GAM gives a neutral Au interstitial in Pd2Au3In (space group Fddd) (36-atom cell) a N(E) within ~0.4 eV of E_F of 0.330 states/eV per atom. DFT (r2SCAN) predicts that neutral V_Rh (6-fold site) in Rh5GaS8 (space group I-4m2, tetragonal) (28 atoms per supercell) has a N(E) within ~0.4 eV of E_F of 0.416 states/eV per atom. DFT-PBEsol gives Zn7Ga3 (space group P-1, triclinic) a N(E) within ~0.2 eV of E_F of 0.281 states/eV per atom, a G_VRH of 16.76 GPa, an isotropic Young's modulus in the Voigt–Reuss–Hill (VRH) scheme of 46.77 GPa, a Poisson's ratio from the Hill-averaged bulk and shear moduli of 0.395, a longitudinal sound velocity v_l (polycrystalline) of 3.647 km s⁻¹ and an aggregate shear-wave velocity V_S of 1.518 km s⁻¹. hybrid DFT (HSE06) gives Ru4IrNi2 (space group P3m1) a stiffness matrix element C33 of 579.9 GPa, a stiffness matrix element C44 of 104.1 GPa and a Poisson's ratio from the Hill-averaged bulk and shear moduli of 0.303. r2SCAN+rVV10 gives Ti5Pd (space group P4/mmm) a N(E) within ~0.2 eV of E_F of 1.145 states/eV per atom. DFT (r2SCAN) gives Na2Li2NpO5 (space group Cm, monoclinic) a magnetization M of 0.10 Bohr magnetons per atom. DFT-PBEsol gives neutral V_Ga (site 1 of 3) in Ga3Al5N7As (space group Cm, monoclinic) (32 atoms per supercell) a N(E) within ~0.4 eV of E_F of 0.060 states/eV per atom. DFT (LDA) gives the (110) Ir3Ni surface (space group Pmmm, orthorhombic) (t_film = 6.5 Å) a N(E) within ~0.2 eV of E_F of 1.530 states/eV per atom. PET-OMAD-S (machine-learned potential) gives Y3CuAl3Ge2 (space group P-62m, hexagonal) a formation energy of -0.72 eV/atom. PET-OMat-S (machine-learned potential) gives the (001) surface of KNaZnSe2 (space group C2/c) (5.4 Å film) a surface energy of 0.22 J/m2. HSEsol gives the (001) surface of CsAlSe2 (space group C2/c) (5.5 Å film) (remark: doubtful: it includes the strain energy of another functional's geometry) a surface energy of 0.42 J/m2. MGGAC predicts that P substituting for N (site 3 of 4) in ScInAl6N8 (space group C2/m) (6.25% P) has a computed largest energy gap near the Fermi level of 1.531 eV and a computed ε(lowest unoccupied) − ε(highest occupied) of 1.531 eV. DFT-PBEsol predicts that the (10-10) surface of CoAg (space group P-3m1) (7.0 Å film) has a surface energy of 1.33 J/m2. r2SCAN+rVV10 gives the (110) ZrRuFeSn surface (space group F-43m, cubic) (t_film = 6.7 Å) (remark: doubtful) a magnetization M of 0.49 Bohr magnetons per atom. SOGGA11 gives Rh_Cu in wurtz-stannite Cu2CdSiS4 (on 1 of 8 sublattice sites) a net μ_spin per cell of 2 μ_B and a maximum spin magnetic moment on a single atom of 1.119 μ_B. rev-vdW-DF2 gives Nb2GaC (space group R-3m, rhombohedral) (remark: doubtful: it includes the strain energy of another functional's geometry) a formation energy of -0.50 eV/atom.